formula; space group; method; near-Fermi-level density of states (DOS, window half-width ≈ 0.2 eV) [states/eV per atom]; G_VRH [GPa]; Hill-averaged Young's modulus [GPa]; isotropically averaged Drude plasma energy [eV]; product of resistivity and electron mean free path, averaged over directions [10⁻¹⁶ Ω m²]; VRH Poisson's ratio
BaMgAg2Au; Imm2, No. 44; GGA-PBEsol; 0.435; 16.34; 44.54; 4.570; 16.18; 0.363